Simulation summary

With SevenNet-l3i5 (machine-learned potential), we obtain for a neutral arsenic antisite on the aluminum site (AsAl) (site 8 of 8) in Al₈PAs₅Sb₂ (Cm, monoclinic) (48-atom supercell, referenced to the pure elements) an E_form of 1.08 eV.

Calculations on a neutral antimony antisite on the germanium site (SbGe) (6-fold site) in GeBiSbTe₄ (P2, monoclinic) (28-atom supercell, referenced to the pure elements) with r²SCAN yield an E_form of 0.10 eV.

Calculations on a neutral titanium antisite on the indium site (TiIn) in Ti₆InBi intermetallic (Amm2, orthorhombic) (32-atom supercell, referenced to the pure elements) with GGA-PBEsol yield an E_form of 0.88 eV.

Calculations on a neutral vacancy on the barium sublattice (VBa) in BaRhAl₆ intermetallic (P4/mmm, tetragonal) (32-atom supercell, referenced to the pure elements) with HSE (remark: doubtful: it includes the strain energy of another functional's geometry) yield an E_form of 3.28 eV.